With vdW-DF3-opt1, we obtain for AlPTe2Se2 (P1) (remark: doubtful: it relaxed to a cell whose proportions differ from the given one's by over 8%) an effective mass of electrons of 0.58 m_0.

With HSE06, we obtain for a neutral S vacancy defect (site 2 of 2) in Zn₆S₅Se (P31m, no. 157) (36-atom supercell) a computed largest spacing between adjacent energy levels near the Fermi level of 3.047 eV and a computed occupied-unoccupied gap of 3.047 eV.